DFT results

| formula | symmetry | system | functional | remark | defect formation energy [eV] |
|---|---|---|---|---|---|
| La₂O₃ | P3̄m1 | neutral Laᵢ defect, biaxially strained by -1% in the (0001) plane, supercell of 30 atoms, lanthanum-rich | DFT (PBEsol) | - | 5.05 |
| Cd₃MgS₄ | Amm2 | neutral V_S defect (next to 4 Cd), 32-atom cell, μ_i = μ_i(pure element) | DFT (PBE) | - | 2.61 |
| AlN₃Sc₂ | Immm | neutral V_N defect (site 1 of 2), 30-atom cell, μ_i = μ_i(pure element) | DFT (PBE) | - | 3.12 |
| PtSSe₃Ti | P3m1 | neutral Hᵢ defect, 24-atom cell, μ_i = μ_i(pure element) | rev-vdW-DF2 | doubtful: it includes the strain energy of another functional's geometry | 0.72 |
| Al₃Ru₂ | I4/mmm | neutral V_Al defect (next to 9 Al and 5 Ru), 45-atom supercell, Ru-rich conditions | r2SCAN meta-GGA | doubtful | 1.82 |
| Se₂Sr | I4/mcm | neutral V_Se defect, 24-atom supercell, Se-rich conditions | SevenNet-l3i5 (machine-learned potential) | - | 0.71 |
| AlGa₂N₃ | P3m1 | neutral V_Ga defect (site 4 of 4), 48-atom cell, μ_i = μ_i(pure element) | DFT (PBEsol) | - | 7.41 |
| willemite-II N₄Si₃ | - | neutral V_Si defect, 28-atom supercell, Si-rich conditions | DFT-LDA | doubtful: it includes the strain energy of another functional's geometry | 11.39 |
| Ga₂In₂Se₃Te | P3m1 | neutral V_In defect (next to 1 Ga and 3 Te), 32-atom cell, μ_i = μ_i(pure element) | PBE+D3(BJ) | - | 1.09 |
| CaO | I4/mmm | neutral Liᵢ defect, biaxially strained by +3% in the (001) plane, supercell of 32 atoms, oxygen-rich | DFT (PBE) | - | 2.60 |
| PtPdSi | F-43m | neutral Pt vacancy, 24-atom cell, from the pure elements | PW91 | doubtful: it includes the strain energy of another functional's geometry | 1.95 |
| BaPbF6 | R-3m | neutral Pb interstitial, under +1.6% of biaxial strain in the (0001) plane, 24-atom cell, from the pure elements | DFT (PBEsol) | - | -2.23 |
| ZrNi5 | F-43m | neutral Zr-on-Ni antisite (16-fold site), 24-atom cell, Zr-rich | PET-OMat-S (machine-learned potential) | - | -1.44 |
| CGe₃ | P6₃mc | neutral Ge_C defect, 32-atom supercell, C-rich conditions | DFT (PBE) | doubtful: it includes the strain energy of another functional's geometry | -1.79 |
| Ge | R3̄m | neutral Hᵢ defect, (111) biaxial strain ε = +2%, 32-atom cell, relative to the pure elements | DFT-LDA | doubtful: it includes the strain energy of another functional's geometry | 0.71 |
| IrK₄O₄ | I4/m | neutral Irᵢ defect, 36-atom cell, μ_i = μ_i(pure element) | MACE-MPA-0 (machine-learned potential) | - | 2.23 |
| As₂Cd₂Sr | P3̄m1 | neutral V_Cd defect, +1.2% biaxial epitaxial strain on (0001) (ordered-phase indexing), 30-atom simulation cell, elemental phases as reference | DFT (PBEsol) | doubtful | 1.94 |
| Na2H6SeSO10 | P1 | neutral S interstitial, 40-atom cell, from the pure elements | MS2 | doubtful: it includes the strain energy of another functional's geometry | 0.48 |
| Ge₃Ta₅ | Fmmm | neutral V_Ta defect (4-fold site), 32-atom supercell, Ta-rich conditions | r2SCAN meta-GGA | - | 1.60 |
| CdMg₂S₆Zn₃ | P3m1 | neutral V_Mg defect (site 2 of 2), 36-atom cell, μ_i = μ_i(pure element) | PET-OMat-S (machine-learned potential) | - | 5.26 |
| TiAsCl | P3m1 | neutral Li interstitial, under +1% of biaxial strain in the (0001) plane, 27-atom cell, from the pure elements | DFT (PBE) | doubtful: it includes the strain energy of another functional's geometry | -1.05 |
| C₂GeSi₂Sn | P3m1 | neutral V_C defect (next to 4 Si), 24-atom cell, μ_i = μ_i(pure element) | SevenNet-l3i5 (machine-learned potential) | - | -0.84 |
| ZrTiN2 | P4/mmm | neutral N vacancy (next to 4 Ti and 2 Zr), under +1.5% of biaxial strain in the (001) plane, 32-atom cell, from the pure elements | DFT (PBEsol) | - | 2.70 |
| TiSnS2Se2 | P3m1 | neutral Se vacancy (next to 3 Ti), 24-atom cell, from the pure elements | SevenNet-l3i5 (machine-learned potential) | doubtful: it includes the strain energy of another functional's geometry | 1.59 |
| S₃SeSn₂ | P3m1 | neutral Hᵢ defect, 24-atom cell, μ_i = μ_i(pure element) | DFT-LDA | - | 0.26 |
| MgO₂Zn | P3m1 | neutral Oᵢ defect, 36-atom cell, μ_i = μ_i(pure element) | MACE-MPA-0 (machine-learned potential) | - | 1.41 |
| C | R3̄m | neutral V_C defect (site 2 of 2), 36-atom cell, μ_i = μ_i(pure element) | MACE-MPA-0 (machine-learned potential) | doubtful: it includes the strain energy of another functional's geometry | 7.11 |
| CsCl-type MgPd | Pm-3m | neutral Pd-on-Mg antisite, 32-atom cell, Mg-rich | r2SCAN meta-GGA | - | 2.30 |
| CdSnTe₂ | R3̄m | neutral V_Te defect, 28-atom cell, μ_i = μ_i(pure element) | DFT (PBEsol) | - | 1.80 |
| Sc2GaAlO6 | R3 | neutral Al vacancy, 40-atom cell, from the pure elements | DFT (PBEsol) | - | 12.13 |
| AuCu3-type Ga₃Lu | - | neutral Ga_Lu defect, 32-atom supercell, Lu-rich conditions | r2SCAN meta-GGA | - | 4.09 |
| CaO₆SrTi₂ | I4̄2m | neutral Ti_Sr defect, 40-atom cell, μ_i = μ_i(pure element) | DFT (PBEsol) | - | 3.75 |